Q: What does r2SCAN (CP2K, on a learned potential's structure, mesh ang: 28, transmission mesh ang: 130) give for the O-doped Ru (10-11) GB (substitutional, loose site, 2× cell)?
A: The specific resistance is 0.627 fΩ m².

Task: estimate the r2SCAN (CP2K, on a learned potential's structure, transmission mesh ang: 130) result for the Ru(20-21) GB with C_i at site 1.
Answer: specific resistance 0.547 fΩ m²

Task: estimate the LDA (CP2K, unrelaxed, basis: double-ζ polarised, transmission mesh ang: 100) result for a (11-23) grain boundary in Ru.
Answer: specific resistance 0.652 fΩ m²

Q: What does r2SCAN (CP2K, on a learned potential's structure, mesh ang: 28, transmission mesh ang: 130) give for a Σ17(410) grain boundary in Cu with C for its tight atom?
A: The specific resistance is 0.5 fΩ m².

Task: estimate the LDA (CP2K, on a learned potential's structure, f shell: True, transmission mesh ang: 130) result for the Cu Σ5(310) GB with a vacancy at its large-volume site.
Answer: specific resistance 0.342 fΩ m²

Task: estimate the r2SCAN (CP2K, on a learned potential's structure, mesh ang: 28, transmission mesh ang: 130) result for Ir Σ3(111) GB + C_i (site 1, 2× cell).
Answer: specific resistance 0.52 fΩ m²